[DFT (PBEsol)] Hf4ZrRh [P4/mmm, tetragonal]: calculated electronic band gap = 0.00 eV
[r2SCAN+D3(BJ)] Sc3In2GaN6 [P-3m1, trigonal], neutral Sc vacancy (V_{Sc}) (site 2 of 2), calculated in a cell of 36 atoms (remark: doubtful: the moment doesn't fit the electron count, so bands are partly filled on this k-mesh): total magnetization of the cell = 1.921 Bohr magnetons, largest atomic spin magnetic moment = 0.197 Bohr magnetons
[HSE06+D3(BJ)] Sn2Ge2S3Se5 [P3m1, trigonal], In-on-Sn substitution (In_{Sn}) (next to 6 Se), substituted fraction x = 1/6 (remark: doubtful: it includes the strain energy of another functional's geometry): substitution energy E_sub = 0.54 eV
[DFT (PBEsol)] Cs2SeF4Cl2 [I4/m, tetragonal]: elastic Debye temperature θD = 116.7 K
[r2SCAN+SOC] TiTaMoAl [P4mm, tetragonal], Nb-on-Ta substitution (Nb_{Ta}), substituted fraction x = 1/8 (remark: doubtful: it includes the strain energy of another functional's geometry): substitution energy E_sub = 0.00 eV
[PBEsol+D3(BJ)] SrSnO2 [Pmmn, orthorhombic] (remark: doubtful: it includes the strain energy of another functional's geometry): heat of formation = -2.09 eV atom⁻¹
[r2SCAN+SOC] (001) SrGeN2 surface [P21/c, monoclinic], 13.1 Å thick layer (remark: doubtful: it includes the strain energy of another functional's geometry): surface energy per unit area = 1.28 J m-2
[rVV10] ScSb3Se4Te2 [Pm, monoclinic]: heat of formation = -0.56 eV atom⁻¹
[hybrid DFT (HSE06)] (11-20) Ta2AlC surface [R3m, rhombohedral], 4.6 Å thick layer (remark: doubtful: it includes the strain energy of another functional's geometry): surface energy per unit area = 2.93 J m-2
[DFT (PBEsol)] Sc6GeSe2S3 [C2/m], neutral Se vacancy, 36-atom cell: density of states within about 0.4 eV of the Fermi energy = 0.453 states/eV per atom
[SOGGA] (110) Ba2MgSeO6 surface [Fm-3m, cubic], 8.4 Å thick layer (remark: doubtful: it includes the strain energy of another functional's geometry): surface energy per unit area = 1.17 J m-2
[DFT (LDA)] brownmillerite Ca2Al2O5, S-on-O substitution (S_{O}) (site 3 of 3), substituted fraction x = 1/20: calculated largest eigenvalue gap in the neighborhood of the Fermi level = 3.691 eV, calculated E_gap (HOMO-LUMO) = 3.691 eV